Simulation summary

amorphous SiO2 surface carrying 4.1 × 10¹⁴ OH/cm², band of the Si-O stretch of OH bonded to Hf and Si (one mode per cell) at the reacting site after the step O-H* + (O)2Hf(NEtMe)2* → (O)3Hf(NEtMe)* + HNEtMe (earlier: Hf(NEtMe)4 binds at O-H and loses NEtMe as HNEtMe, then the grafted group loses NEtMe as HNEtMe to another O-H), in-plane cell area of 1.5 nm² by rev-vdW-DF2 (remark: such values missed their lab check in r2SCAN+rVV10; one small patch, and a learned potential made the glass; the product may have lower forms) → vibrational frequency in the harmonic approximation 834 cm^-1